1. As2Te2Se [P21/c]: r2SCAN meta-GGA calculated E_gap 1.30 eV; vs experimental value: As2Te2Se (amorphous): optical gap 0.83 eV (298 K, photon energy where absorption coefficient is about 8 cm-1, optical transmission)
2. (312)-oriented Hf2Ni surface [I4/mcm], no spin: r2SCAN meta-GGA work function Φ 3.92 eV
3. Y3Rh2Cu [P-3m1]: r2SCAN meta-GGA formation energy per atom -0.66 eV per atom
4. Co2SiO4 (cobalt orthosilicate) [Pnma]: PBEsol+DMFT at 600 K, paramagnetic largest equal-time local moment ⟨m_z²⟩^(1/2) from dynamical mean-field theory (DMFT) 2.91 μ_B, maximum persistent local magnetic moment along one axis in the paramagnetic state (DMFT) 2.89 μ_B, paramagnetic bandgap Eg calculated with DMFT 4.18 eV
5. AcGaO3 [R-3c]: GW (G0W0@r2SCAN) calculated E_gap 5.32 eV
6. Mg3NiO4 [Pm-3m], gap: HSE06, wavelength: 589, thickness: 500: r2SCAN+U with independent particles and HSE06's gap, at long wavelengths zero-frequency IPA refractive index n(0) 1.82, static birefringence Δn (IPA) 0.000
7. Fe3Ni4Al [I4/mmm]: r2SCAN+DMFT at 600 K with a fixed double counting magnetic-ion contribution to the states at the poorer edge of the DMFT gap (0 if there is no gap or a wide band sets it) 0.00 %
8. YPt2Si [Pnma]: r2SCAN meta-GGA incompressibility 157 GPa
9. CaCu5-type lanthanum pentanickel, double counting: fixed, bands: r2scan, kelvin: 600: r2SCAN+DMFT at 600 K with a fixed double counting, paramagnetic DMFT-calculated electronic gap of the paramagnet 0.0 eV; vs experimental value: LaNi5 (Haucke compound, P6/mmm): band gap 0 eV (a metal, no gap)
10. tetragonal diiron boride [I4/mcm]: r2SCAN meta-GGA net magnetic moment μ 1.55 μ_B/atom; vs experimental value: saturation moment per atom 1.27 μB (extrapolated to 0 K)
11. TiCoPt [Pmmn]: r2SCAN meta-GGA maximum local moment m_max 1.76 μ_B, magnetization 0.00 T, magnitude of the spin polarization at the Fermi level 0.00 %, lowest energy among non-FM spin configurations, referenced to FM -6 meV per magnetic atom
12. CsCl-type DyMg: r2SCAN meta-GGA (remark: 4f moments left out) net magnetic moment μ 0.00 μ_B/atom